First-principles data

compound & space group & case & functional & result \\
\hline
CaAlB3O7 & Cmme & Cd substituting for Al, 1 in 4 & PBEsol & ΔE_sub 7.37 eV \\
YScCu & P31m & neutral Sc monovacancy (V(Sc)), 27-atom supercell & HISS & average DOS within approximately ±0.4 eV of the Fermi level 0.580 states/eV per atom \\
Zn4S3Te(11-20) & R3m & slab thickness = 5.9 Å & HSE06 & ionisation energy 6.18 eV \\
elpasolite Cs2NaYbCl6 & - & Ca-on-Na substitution (Ca(Na)), site fraction 1/4 & HSE06 & average DOS within approximately ±0.4 eV of the Fermi level 0.694 states/eV per atom \\